DFT results

compound; system; functional; remark; d_min(Ar–Bi), q = +2 [Å]
α-bismuth selenide; Ar in an interstitial position (Ar_i); HSE06; the guest may have taken a host atom's site; 3.35